GGA-PBEsol gives AlNi$_{5}$ in Cmmm (-3% uniaxial strain along [001]) a magnetic moment of 0.21 μB/atom.
r2SCAN+SOC gives PtFeSi$_{2}$ in P4/mmm a magnetic moment of 0.40 μB/atom.
WC gives Ni$_{5}$CoPtFe in P4/mmm a magnetic moment of 1.01 μB/atom.
GGA-PBEsol gives AuNiRu$_{4}$ in P4/mmm (remark: doubtful) a magnetic moment of 0.08 μB/atom.
r2SCAN-L gives Ru$_{2}$MnHf in P4/mmm a magnetic moment of 0.84 μB/atom.
r²SCAN predicts that Co$_{3}$MnBa$_{2}$Sb$_{4}$ in C222 (remark: doubtful: it relaxed to a cell whose proportions differ from the given one's by over 8%) has a magnetic moment of 0.85 μB/atom.
GGA-PBEsol gives FeRuPt4 in Cmmm a magnetic moment of 0.62 μB/atom.
r2SCAN+rVV10 gives NiCu7 in Fm-3m (on the lattice of PdCu7) a magnetic moment of 0.00 μB/atom.